At the r2SCAN level, a self-localized electron in SrSnF<sub>6</sub> in Fm-3m shows a trapping energy of 1.11 eV, a level below conduction band of 3.05 eV and a distortion energy of 1.94 eV.
According to r2SCAN, a neutral Hf vacancy in Hf5Al3N in P63/mcm (site 4d at 1/3 2/3 0, Hf-rich) has a formation energy of 2.44 eV.
According to r2SCAN, the (001) facet of SrPdIn<sub>2</sub> in Cmcm (half a plane of In termination above SrPd) has a work function of 3.47 eV.
At the HSE06 level, the titanium–vacancy complex (Ti<sub>Zr</sub>–V<sub>Zr</sub>) in m-ZrO<sub>2</sub> (remark: the host may rearrange around Ti_Zr–v_Zr(-2); Ti_Zr–v_Zr can rearrange into a lower defect; the host may rearrange around v_Zr(-2); v_Zr can rearrange into a lower defect) shows a binding energy (positive if they attract) (Ti_Zr(0) + v_Zr(-2) → Ti_Zr–v_Zr(-2)) of 0.62 eV.
At the r2SCAN level, an isolated V impurity in YNi<sub>2</sub>Si in Pnma (remark: it replaces Si) shows a heat of solution at saturation of 1.18 eV, a change of volume of 4.2 Å³ per solute atom and a solute moment of 1.1 μB.
According to r2SCAN with HSE06 band edges, calcium on the titanium site in layered perovskite Ca<sub>3</sub>Ti<sub>2</sub>O<sub>7</sub> has a unpaired electrons (charge -1) of 1 and a unpaired electrons (charge -2) of 0.00.
At the r2SCAN+rVV10 level, the (10-1) surface of La4IrSe2S in P2/m (ending in La2IrSe over La2SeS) shows a work function of 3.14 eV.
According to r2SCAN, the (100) facet of TbAl<sub>4</sub> in Imma (TbAl<sub>4</sub> termination above TbAl<sub>4</sub>) has a surface energy of 1.21 J/m2.